Simulation summary

Crystal	Symmetry	Method	Near-Fermi-level density of states (DOS, window half-width ≈ 0.4 eV) [states/eV per atom]	Energy relative to the composition-weighted average of Nb$_{3}$B$_{2}$ and Hf$_{3}$B$_{2}$ in their P4/mbm forms [meV/atom]
Hf3Nb3B4	Amm2	HSE06 hybrid DFT	0.483	2.252